- Hg2AsI2 in P-1: HSE06+D3(BJ) lowest optical phonon at the zone centre (negative if imaginary) 27.27 cm⁻¹
- ZrCl4 in I-42m: vdW-DF-cx lowest optical phonon at the zone centre (negative if imaginary) 60.25 cm⁻¹
- rhombohedral potassium niobium oxide, +1.6% biaxial strain in the (11-20) plane: DFT (r2SCAN) lowest optical phonon at the zone centre (negative if imaginary) 170.1 cm⁻¹, mean lattice thermal conductivity at 300 K 8.362 W/(m K), lattice thermal conductivity across the c axis at 300 K 8.777 W/(m K), lattice thermal conductivity along the c axis at 300 K 7.532 W/(m K), mean lattice thermal conductivity at 300 K with a single isotope of each element 8.408 W/(m K) [experimental value: unstrained KNbO3 (orthorhombic, Amm2): thermal conductivity 4 W/(m K)]
- Cu2In in C2/c, +2.4% biaxial strain in the (010) plane: hybrid DFT (HSE06) lowest optical phonon at the zone centre (negative if imaginary) 44.33 cm⁻¹
- Sr4ZnIn in P4/mmm: SevenNet-0 (machine-learned potential) lowest optical phonon at the zone centre (negative if imaginary) 19.26 cm⁻¹
- Pb2Si in I-4m2: DFT-PBEsol lowest optical phonon at the zone centre (negative if imaginary) 11.16 cm⁻¹
- Sr4SbPBr2 in I-4m2, at 2 GPa: DFT (r2SCAN) lowest optical phonon at the zone centre (negative if imaginary) 52.28 cm⁻¹, mean electronic relative permittivity 5.807, long-wavelength refractive index (mean over directions) 2.410
- anti-ReO3 cuprous nitride: DFT (LDA) lowest optical phonon at the zone centre (negative if imaginary) 91.03 cm⁻¹